Computed values

Calculations on the reaction B2H6 → H* + B2H5* (dissociative adsorption) on bare Rh(111) (0.99 nm² cell) with rev-vdW-DF2//r2SCAN+rVV10 (remark: not checked against measurements; its electronic state is in doubt; other bonds change too; r2SCAN+rVV10's magnetism here may be an artefact) yield a reaction energy (from the separated reactants to the product) of -1.69 eV.

With optB88-vdW//rev-vdW-DF2, we obtain for AlH3(N(CH3)3)* decomposition to AlH3* and N(CH3)3* over Ir(111) (remark: this method puts whole depositions too far uphill; a bond is so stretched that an adsorbate may be little more than its pieces) a reaction energy (each species adsorbed separately) of 0.15 eV.

Calculations on the surface reaction CCN* → C2* + N* on the Ni-terminated δ-Ni2Si(100) surface (axes b < a < c) with r2SCAN+rVV10//rev-vdW-DF2 (remark: not checked against measurements) yield a reaction energy (each species adsorbed separately) of -0.02 eV.

Calculations on the reaction O-H* + HfCpCl3 → O-Hf(C5H5)Cl2* + HCl (HfCpCl3 = trichloro(cyclopentadienyl)hafnium) on OH- and NH-terminated β-Si3N4(0001) (6.0 OH/nm², 6.0 NH/nm²) (1.50 nm² supercell) with r2SCAN+rVV10 (remark: not checked against measurements; the gaseous product is hardly bound there; the slab has a lower form) yield a reaction energy (from the separated reactants to the adsorbed products) of -0.10 eV.